Calculated properties

[SevenNet-l3i5 (machine-learned potential)] tetragonal CrNi4 (space group I4/m): ΔHf = -0.08 eV/atom
[RPA@PBEsol] cubic Rh3Co (space group Pm-3m) (remark: doubtful: it includes the strain energy of another functional's geometry): ΔHf = 0.01 eV/atom
[r2SCAN] hexagonal CoNi2InSb (space group P-6m2) (remark: doubtful: it includes the strain energy of another functional's geometry): ΔHf = -0.01 eV/atom
[MACE-MPA-0 (machine-learned potential)] orthorhombic MnNbCo4 (space group Pmma), 2 + 2 superlattice: ΔHf = -0.07 eV/atom